| crystal | symmetry | case | functional | remark | result |
|---|---|---|---|---|---|
| Rh3Cu6InSn2 | C2/m, No. 12 | - | PBEsol | - | lowest zone-center optical phonon frequency (negative if imaginary) 75.91 1/cm |
| MnPd2O6 | P-31m, No. 162 | - | r2SCAN+rVV10 | - | a 5.163 Å; crystal density 6.129 g/cc; mean NN distance 1.935 Å; average bond length from Pd to its 6 closest atoms 2.001 Å |
| ZrAuCu | P-6m2, No. 187 | - | MS-PBEl | - | volume 16.8 Å3/atom |
| β-hafnium nitride bromide | - | - | GW (G0W0@r2SCAN) | - | calculated direct band gap 3.578 eV |
| ordered Mo0.75W0.25 | Pm-3n, No. 223 | - | r²SCAN | - | electron-phonon resistivity at 300 K 19.5 uOhm cm |
| ScTiW4 | F-43m | - | SevenNet-0 (machine-learned potential) | - | GH 46.74 GPa; aggregate Young's modulus Y (VRH) 130.2 GPa; elastic stiffness coefficient c11 258.6 GPa; elastic stiffness coefficient c12 174.2 GPa; elastic stiffness coefficient c44 50.04 GPa; Voigt-Reuss-Hill Poisson ratio ν_VRH 0.393 |
| C40 chromium disilicide | P6222, No. 180 | uniaxially strained by +3% along [11-20] | HSE06 | - | lowest zone-center optical phonon frequency (negative if imaginary) 214.0 1/cm |
| Bi2Si2O7 | C2/m, No. 12 | - | optB88-vdW | without LO-TO splitting | highest Γ-point phonon frequency 973 1/cm |
| In2Ga4NP4As | P1, No. 1 | (100) in-plane biaxial strain of +0.5% | r²SCAN | without LO-TO splitting | highest Γ-point phonon frequency 536 1/cm |
| Ta3Cu | Pm-3n, No. 223 | - | EAM (force field) | - | volume 16.9 Å3/atom |
| Al6P5As | P-4m2, No. 115 | uniaxially strained by +1.6% along [001] | WC | - | calculated electronic band gap 1.24 eV |
| Zr2Mo3Ir | R-3m, No. 166 | - | optB88-vdW | - | volume 18.1 Å3/atom |